According to GGA-PBEsol, monoclinic ordered In₀.₈Al₀.₂N (C2/m) (remark: without LO-TO splitting) has a highest zone-center phonon frequency of 581 cm-1.

According to PW91, the (001) surface plane of orthorhombic PtSi (film 6.0 angstroms in thickness) has a density of states within about 0.2 eV of the Fermi level of 0.534 states/eV per atom.